{"formula": "unterminated amorphous HfO2", "case": "reaction HfCl4 → HfCl3* + Cl* (dissociative adsorption), in-plane supercell area of 1.19 nm²", "xc": "r²SCAN+rVV10", "remark": "not checked against measurements; one patch of a glass that a learned potential made", "ΔE_rxn (separated reactants → product) [eV]": -2.63, "reaction energy (from the separated reactants to the product, at the best site found) [eV]": -3.80}
{"formula": "the reaction cyclo[C(CH2CH3)CH2CH2CH2CH2]* → cyclo[C(CH2CH3)CH2CH2CH2CH]* + H* on Ru(10-15)", "xc": "RPBE//rev-vdW-DF2", "remark": "not checked against measurements", "reaction energy with each species adsorbed separately [eV]": -0.67}
{"formula": "cyclo[C(CHCH3)CHCHCHCH]_ads → cyclo[C(CHCH2)CHCHCHCH]_ads + H_ads at the iridium (211) surface", "xc": "optB88-vdW//rev-vdW-DF2", "remark": "not checked against measurements", "reaction energy with each species adsorbed separately [eV]": -0.46}
{"formula": "the reaction Al(CH3CH(CH2)CH3)* + H* → Al* + CH3CH(CH3)CH3* on Al/Co-terminated CoAl(110)", "xc": "rev-vdW-DF2", "remark": "this method puts whole depositions too far uphill", "reaction energy with each species adsorbed separately [eV]": 0.73}
{"formula": "Cl-covered Nb(110) (3.3 Cl atoms per nm² on the terrace)", "case": "etch step *NbCl3 + *Cl → NbCl4(g) (the Nb is an adatom, and takes Cl from the terrace), surface area of 1.23 nm² per cell", "xc": "r²SCAN+rVV10", "remark": "not checked against measurements; the open-shell product is less sure", "reaction energy including product desorption [eV]": 6.02, "ΔE_des of the gaseous product [eV]": 5.83}
{"formula": "Al(CH3CH(CH2)CH3)2* + TaBr5* → Al(CH3CH(CH2)CH3)2Br* + TaBr4* on the Al-terminated Al3Ta(110) surface", "xc": "rev-vdW-DF2", "remark": "this method puts whole depositions too far uphill", "reaction energy with each species adsorbed separately [eV]": -1.45}
{"formula": "fluorine-doped silicate glass (SiOF) with 7 at% F (Si36F8O68 supercell)", "case": "reaction Si-F + HBr → Si-Br + HF of one molecule with one Si-F bond, attack at Si bearing 1 F and 3 O, leaving F attached to 1 Si, one 1.57 Å bond chosen as representative", "xc": "r²SCAN+rVV10", "remark": "this method missed its lab check on reaction energies; the glass is a bond-switching model", "energy of reaction (referenced to the free gas and pristine glass, with the byproduct desorbed to the gas phase, negative when favorable) [eV]": 0.78}
{"formula": "cyclo[C(CH)CCHCHCH]_ads → cyclo[C(C)CCHCHCH]_ads + H_ads at the Al/Sc-terminated Al3Sc(111) surface", "xc": "RPBE//rev-vdW-DF2", "remark": "not checked against measurements", "reaction energy with each species adsorbed separately [eV]": 0.66}
{"formula": "decomposition of surface-bound RhCl2 to surface-bound RhCl and Cl on Rh(111) with 9.9 coadsorbed O atoms per nm²", "case": "in-plane cell area 1.01 nm²", "xc": "r²SCAN+rVV10//rev-vdW-DF2", "remark": "this method puts whole depositions too far uphill; the layer rearranges into a higher form than its reference, and a lower one may exist; the search may have missed a lower arrangement of the layer; the slab's lower magnetic state isn't used", "reaction energy with each species adsorbed separately [eV]": 0.64}
{"formula": "bare Mo(110)", "case": "reaction Hf(NMe2)4 → C8H23HfN4* + H* (by C-H scission; Hf(NMe2)4 = tetrakis(dimethylamido)hafnium), 1.12 nm² cell", "xc": "RPBE//r²SCAN+rVV10", "remark": "not checked against measurements", "E(adsorbed products) − E(separated reactants) [eV]": -0.60}
{"formula": "amorphous Ta2O5 with 4.7 OH per nm²", "case": "reaction pyridine → C5H5N(H)* (in which the surface's O-H bond parts, with what it took from the surface in brackets), 1.27 nm² cell", "xc": "rev-vdW-DF2//r²SCAN+rVV10", "remark": "not checked against measurements; one patch of a glass that a learned potential made; the product isn't quite the equation's; the slab has a lower form", "E(adsorbed products) − E(separated reactants) [eV]": -1.16}
{"formula": "H-transfer step from adsorbed CH3CH2CH to the Ni(111) surface, CH3CH2CH* → CH3CH2C* + H*", "xc": "rev-vdW-DF2", "remark": "not checked against measurements", "reaction energy with each species adsorbed separately [eV]": -0.63}
{"formula": "amorphous Si36N22C28H54 (SiCN:H, [H] = 39 at.%)", "case": "reaction Si-H + NH3 → Si-NH2 + H2 of one molecule with one Si-H bond, attack at Si bearing 1 H and 3 C, leaving H attached to 1 Si, one 1.49 Å bond chosen as representative", "xc": "r²SCAN+rVV10", "remark": "this method missed its lab check on reaction energies; the glass is a bond-switching model", "energy of reaction (referenced to the free gas and pristine glass, with the byproduct desorbed to the gas phase, negative when favorable) [eV]": -0.47}
{"formula": "a-InGaZnO4 with an OH site density of 6.9 sites/nm²", "case": "reaction [C4H9S]* + MoO2Cl2 → Cl* + [C4H9S]MoO2Cl at a full inhibitor layer of butanethiol (bound by BuSH + OH* → C4H9S* + H2O; 5.2 per nm²), less one molecule per cell,, A = 1.16 nm² per cell", "xc": "rev-vdW-DF2//r²SCAN+rVV10", "remark": "not checked against measurements; one patch of a glass that a learned potential made; the separated products may be too high; the slab has a lower form", "ΔE, separated reactants → separated products [eV]": 0.17}
{"formula": "Si(100)-(2×1), with one H on each dimer atom, carrying the product of Mo(CO)6 → Mo(CO)5* + CO", "case": "reaction Mo(CO)5* + H2 → Mo(CO)4(H2)* + CO, A = 1.18 nm² per cell", "xc": "r²SCAN+rVV10", "remark": "not checked against measurements", "E(adsorbed products) − E(separated reactants) [eV]": 1.00, "ΔE, separated reactants → separated products [eV]": 1.11, "energy required to desorb the gaseous product [eV]": 0.11}
{"formula": "OH-terminated disordered RuO2 layer on Ru(0001) at 3.8 OH/nm², modelling native ruthenium oxide", "case": "reaction O-H* + SiMe2(NMe2)2 → O-SiMe2(NMe2)* + HNMe2 (SiMe2(NMe2)2 = bis(dimethylamino)dimethylsilane), A = 1.57 nm² per cell", "xc": "rev-vdW-DF2//r²SCAN+rVV10", "remark": "not checked against measurements; its electronic state is in doubt; one patch of a glass that a learned potential made", "ΔE, separated reactants → separated products [eV]": -1.17}